With transition-state theory on ωB97M-V//r2SCAN+rVV10, we obtain for the reaction Ru(chd)(CO)3 → RuC9H8O3(NH2)* (in which the surface's Si-N bond parts, with what it took from the surface in brackets; Ru(chd)(CO)3 = tricarbonyl(1,3-cyclohexadiene)ruthenium) at a full inhibitor layer of acetic acid (bound by AcOH + NH2* → C2H3O2* + NH3; 4.3 per nm²), less one molecule per cell, on a-Si3N4 with 4.3 NH2/nm² and 4.3 NH/nm² (surface cell area 1.16 nm², p = 10 Pa) (remark: not checked against measurements; its edge-sharing tetrahedra may be unusually reactive; one patch of a glass that a learned potential made; the slab has a lower form; with estimated vibrations) an Ea(from adsorbed state, 250 °C) in the Arrhenius rate law of 1.46 eV, a log10 of the forward rate constant from the adsorbed state (s⁻¹) at 250 °C of -3.2, a log10(k_rev/s⁻¹) at 250 °C of -1.0 and a log10 of the one-way (forward) rate per site in s⁻¹ at 250 °C, with no reverse reaction of -9.6.
Calculations on the reaction [C4H9O3P]H* + HfCl4 → [C4H9O3P]HfCl3* + HCl at a full inhibitor layer of butylphosphonic acid (bound by BuPO3H2 + OH* → PC4H10O3* + H2O; 3.4 per nm²), less one molecule per cell, on amorphous SiO2 with 4.1×10¹⁴ OH/cm² (surface cell area 1.45 nm², p = 10 Pa) with transition-state theory on optB88-vdW//r2SCAN+rVV10 (remark: not checked against measurements; from a constrained structure, not a true saddle; one patch of a glass that a learned potential made; the constraint may raise the top; the products lie above the transition state; the slab has a lower form; with estimated vibrations) yield an Ea(from adsorbed state, 250 °C) in the Arrhenius rate law of 0.50 eV, a log10 of the forward rate constant from the adsorbed state (s⁻¹) at 250 °C of 8.3 and a base-10 logarithm of the reactive sticking coefficient, 250 °C of 0.0.
With transition-state theory on optB88-vdW//r2SCAN+rVV10, we obtain for the reaction Mo(NMe2)4 → C8H23MoN4* + H* (by C-H scission; Mo(NMe2)4 = tetrakis(dimethylamido)molybdenum) on Ru(0001) (clean surface) (surface cell area 1.01 nm², p = 10 Pa) (remark: r2SCAN+rVV10 missed its lab check on sticking probabilities; crowded by its periodic images) an Ea(from adsorbed state, 250 °C) in the Arrhenius rate law of 0.28 eV, a log10 of the forward rate constant from the adsorbed state (s⁻¹) at 250 °C of 10.3, a log10(k_rev/s⁻¹) at 250 °C of 4.7 and a base-10 logarithm of the reactive sticking coefficient, 250 °C of 0.0.